First-principles data

Calculations on 4H-SiC (P63mc) at a substitutional Ti doping level of 7.6×10²⁰/cm³ (1.56% of C lattice sites) (dopants: neutral and periodic, site: quasi-cubic, neighbors: 4 Si, lattice: undoped r2SCAN, site symmetry: m, SOC: off) with HSE06 on r²SCAN geometries (remark: not checked against measurements) yield a mean E − E_VBM of the Ti d level in the CB of 3.53 eV, an E_bottom(Ti d level in CB) − E_V of 3.29 eV, a top of the Ti-derived d level resonant in the conduction band, referenced to E_v of 3.95 eV, a fractional occupation of the Ti d level in the conduction band of 0.0 % and a Ti contribution to the Ti d-derived level in the conduction band of 40 %.